Simulation summary

When a Cl atom (bonded to Nb; one of 5 alike) of intact adsorbed NbCl5 on a-Al2O3 (7.2 OH/nm²) (adsorption density 0.90 nm⁻²) is calculated with HSE06 ΔSCF on r²SCAN+rVV10 geometries (remark: its lab check passed, but had no case like this; one small patch, and a learned potential made the glass; the surface is metastable, as it has a lower form), the binding energy E_b of the chlorine 2p3/2 level with respect to the vacuum level of the surface without adsorbates (calibrated to one measured line) is 204.14 eV.
We ran CCSD(T)//ωB97X-D3(BJ) on the electron-induced loss of a singly charged oxygen cation from gas-phase PtOCl2 leaving neutral PtCl2 and 2 free electrons (remark: not checked against measurements; a ground state's spin is unsure) and found that its thermodynamic energy threshold E_thr at 0 K is 15.99 eV.
We ran HSE06 on r²SCAN geometries on an O atom (bonded to 3 In and 1 Zn; 3.09 Å from the defect) at an O vacancy (charge +2; the missing O was bonded to 3 In and 1 Zn; nearest metals In at 2.4 Å, In at 2.6 Å, Zn at 2.6 Å, In at 2.7 Å and In at 3.3 Å) in amorphous In-Ga-Zn oxide (In:Ga:Zn = 4:1:1) (remark: such values missed their lab check; a learned potential made the glass) and found that its ¹⁷O NMR quadrupolar coupling parameter C_Q is 4.43 MHz.
We ran harmonic transition-state theory on r²SCAN+rVV10//rev-vdW-DF2 on the surface step HF* + O* → OH* + F* over Si-terminated WSi2(112) (tetragonal phase) (remark: the same calculation in rev-vdW-DF2 missed its lab check on barriers; the surface itself rearranges; a lower minimum lies just before the saddle; the saddle is mainly another motion than the bond's breaking) and found that its 200 °C forward rate constant per site at unit coverages, log10(k/s⁻¹) is 13.0, its 300 °C forward rate constant per site at unit coverages, log10(k/s⁻¹) is 12.8 and its 400 °C forward rate constant per site at unit coverages, log10(k/s⁻¹) is 12.6.
When the gas-phase reaction Cu(nacnac)(vtms) → Cu(nacnac) + SiMe3(vinyl) (nacnac: N,N'-dimethyl-2,4-pentanediiminato, vtms: vinyltrimethylsilane) is calculated with PBE0-D3(BJ) (remark: this method missed its lab check), the bond dissociation enthalpy (BDE) at 298 K is 146.6 kJ/mol and the reaction entropy at 298 K and 1 bar is 194 J/(mol K).
We ran RPBE ΔSCF on r²SCAN+rVV10 geometries on a Cl atom (bonded to 3 Ru of the surface; one of 3 alike) of reacted Si2Cl6 (split into ClSi (on Ru), 3 × Cl (on Ru) and Cl2Si (on Ru)) on uncovered (0001) face of ruthenium (adsorption density 0.99 nm⁻²) (remark: its lab check passed, but had no case like this; other products may be lower) and found that its Cl 2p3/2 core-electron binding energy (CEBE) from E_F on a scale anchored to one measured line is 198.94 eV.
We ran HSE06 on r²SCAN+rVV10 geometries on an associated pair of B-on-Ga and Sc-on-Ga defects in wurtzite GaN, located at the 180° domain wall with wall plane (10-10) (IDB* zigzag inversion boundary, net charge 0 on the defect, crystal coordinates (0.333, 0.667, 0) and (-0.333, 0.333, -0.5) in the non-polar parent cell, defect density on the wall 1 per 99 Å², wall moving as a whole flat front) (remark: not checked against measurements) and found that its largest overall uphill energy for the domain wall to get past the defect, easier of the two directions is 3.625 eV, its E_a for domain-wall motion past the defect (overall, hard direction) is 3.701 eV and its pristine-wall migration barrier for the same area of wall is 3.425 eV.
We ran r2SCAN on a Ga atom (with a share of the trapped electrons; neighbours O at 1.87, 1.89 and 1.96 Å; nearest metal In at 2.71 Å; 1.67 Å from the defect) at an O vacancy (charge 0; the missing O was bonded to 1 In and 2 Ga; nearest metals Ga at 1.7 Å, In at 2.0 Å, Ga at 2.1 Å, Ga at 3.0 Å and Zn at 3.3 Å) in amorphous InGaZnO4 quenched at 270 K/ps (remark: such values missed their lab check; a learned potential made the glass) and found that its C_Q(⁷¹Ga) is 18.4 MHz and its EFG tensor asymmetry is 0.65.